Calculated properties

r2SCAN meta-GGA run on Ca3YZn4 (space group P4/mmm) finished: shear modulus = 29 GPa, Young's modulus = 70 GPa
r2SCAN+rVV10 run on double perovskite Cs2NaBiBr6 finished: density = 4.46 g/cm³, energy above competing phases = 8 meV/atom, cohesive energy = 2.97 eV/atom